Simulation summary

Formula, Space group, Theory, Energy of formation [eV/atom]
Cs₄Au₂SbP, Amm2, PBEsol+D3(BJ), -0.48
ThCr2Si2-type ScCo₂Si₂, -, SevenNet-0 (machine-learned potential), -0.83